Calculated properties

Calculations on C$_6$H$_6$/Rh(100) with rev-vdW-DF2 (remark: this method missed its lab check) yield an adsorption energy (negative if bound) of -2.91 eV and a formation energy (against CH4(g) and H2(g)) of 3.45 eV.
Calculations on SiH$_3$(NiPr$_2$) on clean Ti(0001) (adsorbed without dissociation, 0.84/nm²) with rev-vdW-DF2 (remark: the same calculation in r2SCAN+rVV10 missed its lab check; the program warned about an electronic state; at best metastable, as a reacted form is lower in r2SCAN+rVV10) yield an adsorption energy (negative if bound) of -0.59 eV.
With RPBE//rev-vdW-DF2, we obtain for Si$_2$H$_6$ adsorbed on a silicon-terminated Mo$_3$Si(110) slab precovered with 7.4 bromine atoms per nm² (slab area 1.35 × 10⁻¹⁴ cm² per cell) (remark: the same calculation in rev-vdW-DF2 missed its lab check on clean surfaces) an adsorption energy (negative if bound) of 0.18 eV.
Calculations on Ru(Me-amd)2(CO)2 adsorbed on Al-terminated RuAl(100) precovered with 1.9 CH3CH(CH2)CH3 per nm² (1.61 nm² cell, Me-amd: N,N'-dimethylacetamidinate) with rev-vdW-DF2 (remark: this method missed its lab check on clean surfaces) yield an adsorption energy (negative if bound) of -2.52 eV and a change in adsorption energy from the clean surface (positive if weaker) of -0.33 eV.
Calculations on HNMe2 adsorbed on GaN(10-10), with one OH on each top Ga and one H on each top N (adsorbed without dissociation, 1.01/nm²) with rev-vdW-DF2//r2SCAN+rVV10 (remark: not checked against measurements) yield an adsorption energy (negative if bound) of -0.68 eV.
Calculations on Co(Me-amd)2 adsorbed on Co/Si-terminated CoSi(100) precovered with 6.4 Cl per nm² (1.56 nm² cell, Me-amd: N,N'-dimethylacetamidinate) with r2SCAN+rVV10//rev-vdW-DF2 (remark: the same calculation in rev-vdW-DF2 missed its lab check on clean surfaces; the energy of spin polarization is rev-vdW-DF2's; the slab's lower magnetic state isn't used; may be bound too weakly, as this method favours another spin) yield an adsorption energy (negative if bound) of -2.94 eV and a change in adsorption energy from the clean surface (positive if weaker) of 2.04 eV.
Calculations on HCHO on F-precovered Mo(110) (10.7 F/nm²) (slab area 1.12 × 10⁻¹⁴ cm² per cell) with r2SCAN+rVV10//rev-vdW-DF2 (remark: the same calculation in rev-vdW-DF2 missed its lab check on clean surfaces; the layer rearranges into a higher form than its reference, and a lower one may exist; the layer has a lower arrangement that the search missed) yield an adsorption energy (negative if bound) of -2.30 eV and a change in adsorption energy from the clean surface (positive if weaker) of 0.38 eV.
Calculations on Ru(acac)2(CO)2 adsorbed on Ru(10-15) precovered with 5.9 CO per nm² (1.69 nm² cell, acac: acetylacetonate) with r2SCAN+rVV10//rev-vdW-DF2 (remark: the same calculation in rev-vdW-DF2 missed its lab check on clean surfaces) yield an adsorption energy (negative if bound) of -3.80 eV.